Calculated properties

Task: estimate the SevenNet-l3i5 (machine-learned potential) result for a sheet of WSe2 (+4% biaxial strain in its plane).
Answer: energy relative to the unstrained structure 41.93 meV/atom and mean in-plane 2D stress (positive = tensile) 4.889 N/m

Task: estimate the PET-OMat-S (machine-learned potential) result for Hg2La (P6/mmm, no. 191) (-2% biaxial strain in the (0001) plane).
Answer: energy relative to the unstrained structure 5.914 meV/atom and mean in-plane stress σ∥ (positive = tensile) -1.741 GPa

Q: What does MACE-MPA-0 (machine-learned potential) give for Al2AsP (R3m, no. 160) (-1.5% biaxial strain in the (0001) plane)?
A: The energy relative to the unstrained structure is 5.555 meV/atom and the mean in-plane stress σ∥ (positive = tensile) is -2.734 GPa.

Task: estimate the MACE-MPA-0 (machine-learned potential) result for IrO4Pt (Cmmm, no. 65) (+2% uniaxial strain along [100], other dimensions held).
Answer: energy relative to the unstrained structure 4.271 meV/atom and σ_uniaxial (tensile > 0) 5.928 GPa

Task: estimate the EAM (force field) result for Al5CoCu (Cm, no. 8) (-0.5% biaxial strain in the (010) plane).
Answer: energy relative to the unstrained structure 0.377 meV/atom and mean in-plane stress σ∥ (positive = tensile) -0.796 GPa

Q: What does DFT (PBEsol) give for CoCuNi (C2, no. 5) (-3% biaxial strain in the (010) plane) (remark: doubtful)?
A: The energy relative to the unstrained structure is 24.27 meV/atom.

Q: What does PET-OMat-S (machine-learned potential) give for FeRhSc (Imma, no. 74) (-3% biaxial strain in the (001) plane)?
A: The energy relative to the unstrained structure is 13.18 meV/atom and the mean in-plane stress σ∥ (positive = tensile) is -4.207 GPa.

Task: estimate the AM05 result for BrClH2Sr2 (P4mm, no. 99) (+4.5% shear strain between [110] and [001]).
Answer: energy relative to the unstrained structure 3.075 meV/atom and tangential stress 1.071 GPa

Q: What does Tersoff (force field) give for 4H-Ge (P63/mmc) (+2.25% biaxial strain in the (10-10) plane)?
A: The energy relative to the unstrained structure is 11.94 meV/atom and the mean in-plane stress σ∥ (positive = tensile) is 3.620 GPa.

Task: estimate the PBE+D3(BJ) result for LiF2H (R-3m) (-2% biaxial strain in the (0001) plane).
Answer: energy relative to the unstrained structure 1.975 meV/atom and mean in-plane stress σ∥ (positive = tensile) -1.908 GPa

Task: estimate the DFT (PBE) result for Ba2ScTaO6 (Pmm2) (+3% uniaxial strain along [100]).
Answer: energy relative to the unstrained structure 9.142 meV/atom and σ_uniaxial (tensile > 0) 6.656 GPa

Q: What does PET-OMAD-S (machine-learned potential) give for C5Hf2Zr3 (R-3m, no. 166) (-1.5% uniaxial strain along [1-100])?
A: The energy relative to the unstrained structure is 2.973 meV/atom and the σ_uniaxial (tensile > 0) is -5.112 GPa.

Task: estimate the DFT (PBEsol) result for Cd2F6Pb (I4/mmm, no. 139) (+1.5% biaxial strain in the (001) plane).
Answer: energy relative to the unstrained structure 3.233 meV/atom and mean in-plane stress σ∥ (positive = tensile) 2.267 GPa

Task: estimate the GFN1-xTB (tight binding) result for AlGa3P4 (Cm, no. 8) (+1.5% biaxial strain in the (001) plane).
Answer: energy relative to the unstrained structure 3.817 meV/atom and mean in-plane stress σ∥ (positive = tensile) 1.814 GPa

Task: estimate the DFT (PBE) result for CdZn5O6 (Cm) (-4.5% biaxial strain in the (010) plane, other dimensions held) (remark: doubtful).
Answer: energy relative to the unstrained structure 49.07 meV/atom

Q: What does MACE-MPA-0 (machine-learned potential) give for CoFe2Ni (P4/mmm, no. 123) (+0.5% biaxial strain in the (001) plane)?
A: The energy relative to the unstrained structure is 0.257 meV/atom and the mean in-plane stress σ∥ (positive = tensile) is 0.720 GPa.

Task: estimate the MACE-MPA-0 (machine-learned potential) result for NbO5Ta (Pm, no. 6) (-3% uniaxial strain along [001]) (remark: doubtful).
Answer: energy relative to the unstrained structure 5.454 meV/atom and σ_uniaxial (tensile > 0) -3.907 GPa

Q: What does RPBE give for elemental silicon-III (+2% biaxial strain in the (001) plane)?
A: The energy relative to the unstrained structure is 8.632 meV/atom and the mean in-plane stress σ∥ (positive = tensile) is 3.546 GPa.

Task: estimate the DFT (PBEsol) result for Hf2O8SiSn (I-4m2, no. 119) (+4.5% biaxial strain in the (100) plane, other dimensions held).
Answer: energy relative to the unstrained structure 62.89 meV/atom and mean in-plane stress σ∥ (positive = tensile) 16.58 GPa

Q: What does rigid-ion Morse (force field) give for MgZnO2 (Pmc21) (+0.8% uniaxial strain along [100])?
A: The energy relative to the unstrained structure is 0.205 meV/atom and the σ_uniaxial (tensile > 0) is 0.697 GPa.

Q: What does DFT (PBEsol) give for InMg10Tl (C2, no. 5) (-2.4% biaxial strain in the (001) plane) (remark: doubtful)?
A: The energy relative to the unstrained structure is 6.245 meV/atom.

Q: What does GFN1-xTB (tight binding) give for SnSiGe2 (Pm) (-0.75% biaxial strain in the (100) plane)?
A: The energy relative to the unstrained structure is 1.077 meV/atom and the mean in-plane stress σ∥ (positive = tensile) is -0.835 GPa.

Q: What does MACE-MPA-0 (machine-learned potential) give for W6AlSiC4 (P-6m2) (+2% uniaxial strain along [1-100])?
A: The energy relative to the unstrained structure is 3.343 meV/atom and the σ_uniaxial (tensile > 0) is 4.381 GPa.

Task: estimate the MACE-MPA-0 (machine-learned potential) result for Tl2ClI (Amm2) (-4.5% uniaxial strain along [100], other dimensions held).
Answer: energy relative to the unstrained structure 6.270 meV/atom and σ_uniaxial (tensile > 0) -1.187 GPa

Q: What does PET-OMat-S (machine-learned potential) give for CoFeSi4 (R-3m, no. 166) (-1.2% uniaxial strain along [1-100])?
A: The energy relative to the unstrained structure is 0.916 meV/atom and the σ_uniaxial (tensile > 0) is -2.052 GPa.

Task: estimate the PET-MAD-S 1.6 (machine-learned potential) result for AlGa2N3 (Cc, no. 9) (-1% biaxial strain in the (001) plane).
Answer: energy relative to the unstrained structure 3.298 meV/atom and mean in-plane stress σ∥ (positive = tensile) -4.880 GPa

Task: estimate the SevenNet-0 (machine-learned potential) result for La3Si2 (P4/mbm, no. 127) (-0.5% biaxial strain in the (110) plane).
Answer: energy relative to the unstrained structure 0.274 meV/atom and mean in-plane stress σ∥ (positive = tensile) -0.318 GPa

Task: estimate the GFN1-xTB (tight binding) result for Mo4SSe7 (P3m1, no. 156) (-2.4% biaxial strain in the (0001) plane) (remark: doubtful: it relaxed to a cell whose proportions differ from the given one's by over 8%).
Answer: energy relative to the unstrained structure 11.68 meV/atom and mean in-plane stress σ∥ (positive = tensile) -4.059 GPa

Task: estimate the SevenNet-l3i5 (machine-learned potential) result for Al4BaPbTe8 (P422, no. 89) (+1.5% biaxial strain in the (001) plane).
Answer: energy relative to the unstrained structure 2.196 meV/atom and mean in-plane stress σ∥ (positive = tensile) 0.645 GPa

Task: estimate the RPBE+D3 result for C2SiSn (P3m1, no. 156) (-2.25% biaxial strain in the (0001) plane, other dimensions held).
Answer: energy relative to the unstrained structure 18.54 meV/atom and mean in-plane stress σ∥ (positive = tensile) -10.23 GPa

Task: estimate the SevenNet-0 (machine-learned potential) result for MgLi2 (Fd-3m) (-1% biaxial strain in the (001) plane).
Answer: energy relative to the unstrained structure 0.460 meV/atom and mean in-plane stress σ∥ (positive = tensile) -0.375 GPa

Task: estimate the MACE-MPA-0 (machine-learned potential) result for CSi3 (R3m, no. 160) (-4.5% uniaxial strain along [1-100], other dimensions held).
Answer: energy relative to the unstrained structure 9.742 meV/atom and σ_uniaxial (tensile > 0) -4.469 GPa